{"formula": "amorphous InGaZnO4 (cooled at 3 K/ps)", "case": "In atom (neighbours O at 2.10, 2.10, 2.21 and 2.21 Å; H at 1.85 Å; nearest metal Ga at 3.18 Å; 1.85 Å from the defect) at an O vacancy holding one H (charge +1; as H on metal; the missing O was bonded to 3 Ga; nearest metals Ga at 1.6 Å, Ga at 2.1 Å, Ga at 2.7 Å, Ga at 2.8 Å and In at 3.3 Å)", "xc": "HSE06 ΔSCF on r²SCAN geometries", "remark": "not checked against measurements; a learned potential made the glass; includes a lasting rearrangement of the glass; without the cell's charged background, about 0.2 eV higher per unit of positive charge", "In 3d core-level binding energy shift relative to the In average in the defect-free film [eV]": -0.17}